CCHCCHCHCC* on O-precovered Ru(0001), 7.9 O nm⁻², A = 1.02 nm² by optB88-vdW//rev-vdW-DF2 (remark: the same calculation in rev-vdW-DF2 missed its lab check on clean surfaces) -> formation energy referenced to gas-phase CH4 and H2 9.74 eV, change in adsorbate binding energy from the clean surface (positive = weakened, negative = strengthened) 2.42 eV
interstitial molecular N2 in amorphous gallium zinc oxide (Ga:Zn = 1:1), next to a void, where at charge 0 it settles as molecular N2, both N atoms lacking metal bonds, Fermi level at the bottom of the conduction band, N2 gas as the reference state by HSE06 (relaxed in HSE06) (remark: a learned potential made the glass; not checked against measurements; without dispersion; one site in one model) -> E_f (q = 0) 1.04 eV
Al(CH3)3Cl adsorbed on Al/Ni-terminated NiAl(110) by rev-vdW-DF2 (remark: this method missed its lab check) -> formation energy referenced to solid Al and gas-phase CH4, HCl and H2 0.30 eV
a-InGaZnO (In:Ga:Zn = 4:1:1) with one O atom replaced by N, fourfold oxygen site, In–O bonds of 2.05, 2.18, 2.26 and 2.46 Å before substitution, ε_F at the CBM, ½N2 and ½O2 as references by DD-PBE0 (remark: a learned potential made the glass; not checked against measurements, and a related check on crystals missed; a single hole may be bound too weakly; one site in one model) -> E_f (q = 0) 4.66 eV
atomic H adsorbed on Si-terminated C54-TiSi2(111) by r2SCAN+rVV10//rev-vdW-DF2 (remark: the same calculation in rev-vdW-DF2 missed its lab check) -> formation energy w.r.t. H2 gas -0.31 eV
interstitial F in amorphous In-Zn oxide (In:Zn = 2:1), at a site where it rests at charge -1 as a fluoride ion, with F bonded to Zn at 2.01 Å, In at 2.24 Å, Fermi level at the conduction band minimum, against ½F2 by HISS (remark: a learned potential made the glass; not checked against measurements; one site in one model) -> E_f (q = -1) -4.01 eV
CCHC(CHC)CHC/Ni(111) adsorption system by RPBE//rev-vdW-DF2 (remark: the same calculation in rev-vdW-DF2 missed its lab check) -> formation energy referenced to gas-phase CH4 and H2 11.25 eV
RuCl2 adsorbed on CsCl-type RuSi(110) with Ru/Si termination by RPBE//rev-vdW-DF2 (remark: the same calculation in rev-vdW-DF2 missed its lab check) -> E_form (ref. Ru(s), HCl(g), H2(g)) -0.33 eV
Mo(N(CH3)2)2 adsorbed on Mo(111) by RPBE//rev-vdW-DF2 (remark: the same calculation in rev-vdW-DF2 missed its lab check) -> formation energy referenced to solid Mo and gas-phase CH4, NH3 and H2 3.08 eV
interstitial molecular N2 in amorphous InGaZnO4, next to a void, where at charge 0 it settles as molecular N2, both N atoms lacking metal bonds, Fermi level at the bottom of the conduction band, N2 gas as the reference state by DFT-HSE06 (remark: a learned potential made the glass; not checked against measurements; without dispersion; one site in one model) -> E_f (q = 0) 0.28 eV
O vacancy near the interface of the (001) face of monoclinic HfO2 on amorphous SiO2, 5.9 Å into the monoclinic HfO2 from interface 1, at a site bonded to 3 Hf, Fermi level at the VBM of monoclinic HfO2, against O2 molecules by HISS (remark: one site in one model; not checked against measurements) -> E_f (q = +2) -1.85 eV, E_f (q = +1) 2.29 eV, E_f (q = 0) 6.98 eV, E_f (q = -1) 13.17 eV, E_f (q = -2) 19.55 eV
CN on Si-terminated NiSi2(111) by RPBE//rev-vdW-DF2 (remark: the same calculation in rev-vdW-DF2 missed its lab check) -> energy of formation from CH4(g), NH3(g) and H2(g) 2.82 eV